DFT results

When a (110)-oriented surface of CsO (space group Cmce) (15.9 Å film) is calculated with GGA-PBEsol, the computed smallest valence-to-conduction band gap at the same k-point is 1.221 eV. We ran r²SCAN on a (110)-oriented surface of Fe4MnHf5 (space group P4/mmm) (4.4 Å film) and found that its computed Eg is 0.0 eV. We ran GGA-PBEsol on Ir4Ta4Sr3Ba (space group I4mm) and found that its atomic volume is 25 Å3/atom. We ran EAM (force field) on NiCu3Al2 (space group C2/m) and found that its atomic volume is 13 Å3/atom. We ran PET-OMat-S (machine-learned potential) on a neutral gallium-on-titanium antisite defect (11-fold site) in GaTi5Si2 (space group I4/mcm) (32-atom cell, from the pure elements) and found that its defect formation enthalpy ΔHf is 1.2 eV. When a neutral vacant oxygen site (site 2 of 4) in VHfSi2O7 (space group C2) (33-atom cell, from the pure elements) is calculated with GGA-PBEsol, the defect formation enthalpy ΔHf is 5.6 eV. We ran r²SCAN on a neutral Sc vacancy (site 2 of 3) in Sc3InN4 (space group Cmmm) (32-atom cell) (remark: doubtful: the moment doesn't fit the electron count, so bands are partly filled on this k-mesh) and found that its net magnetic moment of the simulation cell (spin only) is 2.65 Bohr magnetons and its largest local magnetic moment (spin contribution) is 0.345 Bohr magnetons. When V2CoSe4 (space group C2/m) is calculated with GGA-PBEsol (remark: doubtful: the average over energy may be far from the value at the Fermi level itself, and can even change the other way), the density of electronic states g(E) within roughly 0.4 eV on either side of the Fermi level is 0.751 states/eV per atom.